DFT results

According to r2SCAN+rVV10, tetragonal P42/nmc Hf0.5Zr0.5O2 with Sr substituting 3.12% of the cation sites and charge-compensating vacancies on 1.56% of the O sites (clamped to the polar phase's (001) plane at -3% biaxial strain, in its own lowest orientation, one quasi-random Zr16Hf15SrO63 cell) has an average Bader charge of Sr of 1.58 e and an average Bader charge of Hf of 2.73 e.